(CH3)2NNH2* → N(CH3)2* + NH2* on rhodium(111) with a preadsorbed acac layer of 1.9 acac per nm², 1.57 nm² cell, acac: acetylacetonate by harmonic transition-state theory on rev-vdW-DF2 (remark: this method missed its lab check on clean surfaces' barriers; any barrier to entering the layer is left out; may be too fast, as any rise to the separated fragments isn't counted) => log10 γ (reaction probability per gas-phase collision with the surface, no blocking by the layer, 300 °C) 0.0
the reaction Mo(PhEt)2* → Mo(cyclo[C(CHCH3)CHCHCHCHCH])(PhEt)* + H* on Mo(321) precovered with 5.4 CO per nm², 1.67 nm² cell, PhEt: ethylbenzene by harmonic transition-state theory on optB88-vdW//rev-vdW-DF2 (remark: the same calculation in rev-vdW-DF2 missed its lab check on clean surfaces' barriers; the barrier may be too low, as DFT didn't follow the whole path; may be too fast, as any rise to the separated fragments isn't counted) => log10 γ (reaction probability per gas-phase collision with the surface, no blocking by the layer, 300 °C) 0.0
reaction Ru(EtCp)(dmpd)* → Ru(dmpd)* + (EtCp)* on Ru(10-15) precovered with 5.9 CO per nm², 1.69 nm² cell, dmpd: 2,4-dimethylpentadienyl by harmonic transition-state theory on RPBE//rev-vdW-DF2 (remark: any barrier to entering the layer is left out; no saddle was found on the path; may be too fast, as any rise to the separated fragments isn't counted) => log10 γ (reaction probability per gas-phase collision with the surface, no blocking by the layer, 300 °C) -13.3
step H2O* → OH* + H* on hfac-precovered Ir(211) (1.6 hfac/nm²), 1.82 nm² cell, hfac: hexafluoroacetylacetonate by harmonic transition-state theory on optB88-vdW//rev-vdW-DF2 (remark: the same calculation in rev-vdW-DF2 missed its lab check on clean surfaces' barriers; any barrier to entering the layer is left out) => log10 γ (reaction probability per gas-phase collision with the surface, no blocking by the layer, 300 °C) -1.2